Computed values

[r²SCAN+rVV10] LiMgSn in #194: width of the spectral range with hyperbolic behavior = 0.04 eV, C*ab = 8, CIELAB L* = 85, a* (redness/greenness) = -4, colour coordinate b* = -7, minimum principal-axis plasma energy ħω_p,min = 4.95 eV
[r2SCAN] TaNiP in #62: width of the spectral range with hyperbolic behavior = 0.00 eV, C*ab = 3, CIELAB L* = 75, a* (redness/greenness) = 0.00, colour coordinate b* = 3, minimum principal-axis plasma energy ħω_p,min = 2.30 eV
[r2SCAN] Th2Al2B9 in I4/mmm: width of the spectral range with hyperbolic behavior = 0.00 eV, C*ab = 7, CIELAB L* = 72, a* (redness/greenness) = 3, colour coordinate b* = 6, minimum principal-axis plasma energy ħω_p,min = 3.29 eV
[r2SCAN] BiThTe in #129: width of the spectral range with hyperbolic behavior = 0.84 eV, C*ab = 8, CIELAB L* = 68, a* (redness/greenness) = -1, colour coordinate b* = -8, minimum principal-axis plasma energy ħω_p,min = 1.31 eV
[r2SCAN] ScCuSi in #194: width of the spectral range with hyperbolic behavior = 0.13 eV, C*ab = 15, CIELAB L* = 75, a* (redness/greenness) = 7, colour coordinate b* = 13, minimum principal-axis plasma energy ħω_p,min = 2.55 eV
[r2SCAN] LiCdZn in #156: width of the spectral range with hyperbolic behavior = 0.00 eV, C*ab = 7, CIELAB L* = 82, a* (redness/greenness) = 4, colour coordinate b* = -6, minimum principal-axis plasma energy ħω_p,min = 6.87 eV
[r²SCAN+rVV10] Li₅Hg₂Bi₅ in #107: width of the spectral range with hyperbolic behavior = 0.00 eV, C*ab = 4, CIELAB L* = 94, a* (redness/greenness) = 1, colour coordinate b* = 3, minimum principal-axis plasma energy ħω_p,min = 2.59 eV
[r2SCAN] indium bismuthide in #129: width of the spectral range with hyperbolic behavior = 0.00 eV, C*ab = 8, CIELAB L* = 87, a* (redness/greenness) = -5, colour coordinate b* = 6, minimum principal-axis plasma energy ħω_p,min = 2.70 eV